| compound | space group | functional | remark | theoretical E_g (with SOC) [eV] |
|---|---|---|---|---|
| PtPd4Fe2 | Immm | r²SCAN | - | 0.00 |
| In2ZnPt2 | Immm | r²SCAN | - | 0.00 |
| Sn3Te2S2 | C2/m | HSE | - | 0.00 |
| Cu2AcLaGe2 | P-3m1 | r²SCAN | - | 0.00 |
| Fe2Rh5Sn | Pbam | r²SCAN | - | 0.00 |
| Au3RhCa2Ge4 | P-4m2 | r²SCAN | - | 0.00 |
| Ga5AuSc | P4/mmm | r²SCAN | - | 0.00 |
| Tl9CmTe6 | I4/m | r2SCAN+rVV10 | - | 0.45 |
| SnCs3Sb3 | Cm | r2SCAN+rVV10 | - | 0.00 |
| Sr8RhPt2 | C2/m | r²SCAN | - | 0.00 |
| Y3TlK4O8 | R-3m | HSE | - | 3.01 |
| AuBa2As2 | C2/m | r2SCAN+rVV10 | - | 0.00 |
| Bi3GeS6 | Cmc2_1 | HSE | - | 0.00 |
| Ca2LaSnO | P4/mmm | r²SCAN | - | 0.00 |
| Pu4PaO10 | I4/m | r²SCAN | - | 0.00 |
| BiAuPd4Mg2 | R-3m | HSE | - | 0.00 |
| Hg4CaF12 | I4/mmm | HSE | - | 0.00 |
| Hf2TiPd4As4 | Pm | HSE | - | 0.00 |
| TmPtGe | Pnma | r²SCAN | 4f levels left out | 0.00 |
| Au5Pt | Cmmm | r²SCAN | - | 0.00 |
| YHf2In4 | I4/mmm | r²SCAN | - | 0.00 |
| ZnPt2ScBa | I-4m2 | r²SCAN | - | 0.00 |
| SnSrSe2F | P4/nmm | HSE | - | 0.00 |
| MnLaSb2 | P4/nmm | r2SCAN+rVV10 | - | 0.00 |